Crystal & Space group & System & Functional & Remark & a$_{iso}$(²⁷Al) [MHz] & ²⁷Al dipolar hyperfine coupling b (A$_∥$ = a$_{iso}$ + 2b) [MHz] \\
\hline
wurtzite AlN & P6$_3$mc, No. 186 & C-on-N substitution neighboring an O-on-N substitution (CN–ON), charge +1, spin 1/2, about C1 symmetry, nucleus: Al with 3 N at 1.87 to 1.91 Å and 1 C at 1.95 Å, 1.95 Å from the atom with the most spin & HSE06 & the isotropic part lacks core polarization & -0.29 & 7.33 \\
alpha-Al$_2$O$_3$ & R-3c, No. 167 & C-on-Al substitution neighboring a Ge-on-Al substitution (CAl–GeAl), charge -1, spin 1/2, about C3 symmetry, nucleus: Al with 6 O at 1.84 to 1.98 Å, 3.1 Å from the atom with the most spin, mean of 3 alike & r2SCAN on HSE06 geometries & this charge is never the stable one; the isotropic part lacks core polarization & 4.56 & 0.66 \\